{"formula": "RhMn3Ag2", "sg": "Amm2", "xc": "HISS", "remark": "not the ground state", "magnetic moment [μB per atom]": 2.34}
{"formula": "cubic MnPtNiSn", "sg": "F-43m, #216", "case": "4 GPa", "xc": "WC", "magnetic moment [μB per atom]": 1.00}